Computed values

| formula | symmetry | system | functional | remark | result |
|---|---|---|---|---|---|
| Ir3NiSi2 | #72 | - | HSE06 | - | average DOS within approximately ±0.4 eV of the Fermi level 0.374 states/eV per atom |
| Cu3AgPb2Te6 | P1 | -1.5% uniaxial strain along [001] | r2SCAN | - | average DOS within approximately ±0.4 eV of the Fermi level 0.492 states/eV per atom; elastic strain energy 0.848 meV per atom; σ (uniaxial, tension positive) -0.592 GPa |
| Nb3Mo2Rh | #65 | - | r2SCAN | - | average DOS within approximately ±0.4 eV of the Fermi level 0.648 states/eV per atom |
| Sc3SnP2 | #194 | - | HISS | - | average DOS within approximately ±0.4 eV of the Fermi level 0.209 states/eV per atom; modulus of rigidity (Hill average) 61.64 GPa; Hill-averaged Young's modulus 151.0 GPa; elastic tensor component C11 162.1 GPa; elastic tensor component C12 48.55 GPa; elastic tensor component C13 57.43 GPa |
| TaV2Ti2Si10 | #139 | - | PBEsol | - | average DOS within approximately ±0.4 eV of the Fermi level 0.516 states/eV per atom |
| InAl5N5Sb | #156 | - | r2SCAN+rVV10 | - | average DOS within approximately ±0.4 eV of the Fermi level 0.084 states/eV per atom |
| HfTiZn4Al6 | #121 | - | v2-sregTM | - | average DOS within approximately ±0.4 eV of the Fermi level 0.422 states/eV per atom |
| Ti8Fe6IrRh | #139 | - | r2SCAN+rVV10 | doubtful | average DOS within approximately ±0.4 eV of the Fermi level 0.545 states/eV per atom; spin polarization near the Fermi level 23.18 %; largest on-site spin moment 1.392 Bohr magnetons |
| PtAu15 | #187 | - | LAK | - | average DOS within approximately ±0.4 eV of the Fermi level 0.305 states/eV per atom |
| Ru3PtNi2 | #51 | at the lattice parameters of Fe3PtNi2 | rev-vdW-DF2 | - | average DOS within approximately ±0.4 eV of the Fermi level 1.282 states/eV per atom |
| Sc3CoAg2 | #65 | +2.4% (001) biaxial strain, out-of-plane dimension fixed | HSE06 | - | average DOS within approximately ±0.4 eV of the Fermi level 0.576 states/eV per atom; elastic strain energy 13.71 meV per atom; average in-plane stress (tensile positive) 4.654 GPa |
| Nb2MoReSe8 | #156 | ε_biax = -3% in the (0001) plane | rVV10 | - | average DOS within approximately ±0.4 eV of the Fermi level 0.618 states/eV per atom; elastic strain energy 21.82 meV per atom; average in-plane stress (tensile positive) -5.019 GPa |